DFT results

The (11-20) surface plane of rhombohedral TaRu (No. 166) (slab thickness = 7.3 Å) was studied in GGA-PBEsol, where its near-Fermi-level density of states (DOS, window half-width ≈ 0.2 eV) equals 1.203 states/eV per atom.

A free-standing 2D crystal of monoclinic SbNbS4 (No. 10) (1L nanosheet) was studied in PBE+D3(BJ), where its near-Fermi-level density of states (DOS, window half-width ≈ 0.2 eV) equals 0.187 states/eV per atom.

The (11-20) surface plane of trigonal Ag2CuIn (No. 156) (slab thickness = 6.0 Å) was studied in GGA-PBEsol (remark: doubtful), where its near-Fermi-level density of states (DOS, window half-width ≈ 0.2 eV) equals 0.404 states/eV per atom.

Within GGA-PBE, the (001) surface plane of fcc nickel (slab thickness = 3.5 Å) is found to have a near-Fermi-level density of states (DOS, window half-width ≈ 0.2 eV) of 1.717 states/eV per atom, an electron spin polarization in an energy window around EF of -78.13 % and a largest on-site spin moment of 0.707 μB.

Pd (Fm-3m) was studied in r²SCAN, where its near-Fermi-level density of states (DOS, window half-width ≈ 0.2 eV) equals 2.004 states/eV per atom and its Fermi-surface average of vF equals 3.013 10⁵ m/s.

The (001) surface of NbAl12 (Im-3) (7.6 Å film) was studied in optB88-vdW, where its near-Fermi-level density of states (DOS, window half-width ≈ 0.2 eV) equals 0.391 states/eV per atom.

Within GGA-PBEsol, hexagonal Ni2SbAs (No. 187) is found to have a near-Fermi-level density of states (DOS, window half-width ≈ 0.2 eV) of 0.517 states/eV per atom and a Fermi-surface average of vF of 5.842 10⁵ m/s.

Within GGA-PBEsol, the (110) surface plane of fluorite-type lanthanum dihydride (slab thickness = 5.9 Å) is found to have a near-Fermi-level density of states (DOS, window half-width ≈ 0.2 eV) of 0.391 states/eV per atom.

The (010) surface of FeB-type HfSi (Pnma) (9.4 Å film) was studied in PW91 (remark: doubtful), where its near-Fermi-level density of states (DOS, window half-width ≈ 0.2 eV) equals 0.333 states/eV per atom.

Within GGA-PBE, the (11-20) surface plane of trigonal WMoN2 (No. 156) (slab thickness = 7.3 Å) is found to have a near-Fermi-level density of states (DOS, window half-width ≈ 0.2 eV) of 0.474 states/eV per atom.

Within rev-vdW-DF2, monoclinic NbWMoS6 (No. 8) is found to have a near-Fermi-level density of states (DOS, window half-width ≈ 0.2 eV) of 0.337 states/eV per atom.

The (10-10) surface plane of delta′-niobium nitride (slab thickness = 5.1 Å) was studied in GGA-PBE, where its near-Fermi-level density of states (DOS, window half-width ≈ 0.2 eV) equals 0.779 states/eV per atom.

orthorhombic TaW2Mo (No. 35) was studied in DFT-LDA, where its near-Fermi-level density of states (DOS, window half-width ≈ 0.2 eV) equals 0.391 states/eV per atom and its Fermi-surface average of vF equals 7.410 10⁵ m/s.

Within PBEsol+D3(BJ), trigonal InBPAs (No. 156) is found to have a near-Fermi-level density of states (DOS, window half-width ≈ 0.2 eV) of 0.083 states/eV per atom.

Within GGA-PBE, orthorhombic CoPd2Ni3 (No. 38) is found to have a near-Fermi-level density of states (DOS, window half-width ≈ 0.2 eV) of 1.395 states/eV per atom, an electron spin polarization in an energy window around EF of -76.54 % and a largest on-site spin moment of 1.931 μB.

Within GGA-PBEsol, the (110) surface of TiTaNbC3 (I4mm) (8.8 Å film) is found to have a near-Fermi-level density of states (DOS, window half-width ≈ 0.2 eV) of 0.249 states/eV per atom.

Within GGA-PBE, the (100) surface of PtCuAl4 (I422) (9.2 Å film) is found to have a near-Fermi-level density of states (DOS, window half-width ≈ 0.2 eV) of 0.356 states/eV per atom.

Within GGA-PBEsol, the (11-20) surface plane of rhombohedral AgAl (No. 166) (slab thickness = 7.3 Å) is found to have a near-Fermi-level density of states (DOS, window half-width ≈ 0.2 eV) of 0.317 states/eV per atom.

The (001) surface plane of rutile-type molybdenum dioxide (slab thickness = 5.4 Å) was studied in GGA-PBEsol, where its near-Fermi-level density of states (DOS, window half-width ≈ 0.2 eV) equals 0.276 states/eV per atom.

The (110) surface of Au (Im-3m) (6.9 Å film) was studied in WC, where its near-Fermi-level density of states (DOS, window half-width ≈ 0.2 eV) equals 0.300 states/eV per atom.

Within GGA-PBE, the (110) surface plane of tetragonal Hf5C2N3 (No. 139) (slab thickness = 4.5 Å) is found to have a near-Fermi-level density of states (DOS, window half-width ≈ 0.2 eV) of 0.372 states/eV per atom.

The (010) surface plane of orthorhombic Zr2CSi (No. 26) (slab thickness = 15.1 Å) was studied in GGA-PBEsol, where its near-Fermi-level density of states (DOS, window half-width ≈ 0.2 eV) equals 0.402 states/eV per atom.

Within GGA-PBE, a thin film exposing the (100) face of iridium oxide (with a thickness of about 11 Å) is found to have a near-Fermi-level density of states (DOS, window half-width ≈ 0.2 eV) of 0.818 states/eV per atom.

The (110) surface plane of monoclinic MnFeB8 (No. 10) (slab thickness = 7.5 Å) was studied in r²SCAN, where its near-Fermi-level density of states (DOS, window half-width ≈ 0.2 eV) equals 0.218 states/eV per atom, its electron spin polarization in an energy window around EF equals 1.35 % and its largest on-site spin moment equals 0.882 μB.

Within PBE+rVV10L, the (100) surface plane of monoclinic GaAl5 (No. 12) (slab thickness = 18.1 Å) is found to have a near-Fermi-level density of states (DOS, window half-width ≈ 0.2 eV) of 0.441 states/eV per atom.

A thin film exposing the (111) face of tantalum (thickness ≈ 10 Å, Ti substituted for the outermost Ta) was studied in GGA-PBEsol, where its near-Fermi-level density of states (DOS, window half-width ≈ 0.2 eV) equals 1.433 states/eV per atom.

The (110) surface plane of tetragonal InLiO (No. 123) (slab thickness = 4.1 Å) was studied in DFT-LDA, where its near-Fermi-level density of states (DOS, window half-width ≈ 0.2 eV) equals 0.225 states/eV per atom.

Within DFT-LDA, the (11-20) surface plane of rhombohedral CuAl3 (No. 166) (slab thickness = 8.5 Å) is found to have a near-Fermi-level density of states (DOS, window half-width ≈ 0.2 eV) of 0.334 states/eV per atom.

Within r²SCAN, the (110) surface plane of orthorhombic TiTaGe2Si2 (No. 22) (slab thickness = 4.2 Å) is found to have a near-Fermi-level density of states (DOS, window half-width ≈ 0.2 eV) of 0.363 states/eV per atom.

A thin film exposing the (001) face of cobalt (with a thickness of about 10 Å) was studied in GGA-PBEsol, where its near-Fermi-level density of states (DOS, window half-width ≈ 0.2 eV) equals 1.131 states/eV per atom, its electron spin polarization in an energy window around EF equals -74.42 % and its largest on-site spin moment equals 1.879 μB.

A (100) film of TaZrN (about 8 Å thick, with Al for the outermost Zr) was studied in AM05, where its near-Fermi-level density of states (DOS, window half-width ≈ 0.2 eV) equals 0.483 states/eV per atom.

Within r²SCAN+D3(BJ), the (110) surface plane of β-lithium aluminide (No. 227) (slab thickness = 11.2 Å) is found to have a near-Fermi-level density of states (DOS, window half-width ≈ 0.2 eV) of 0.220 states/eV per atom.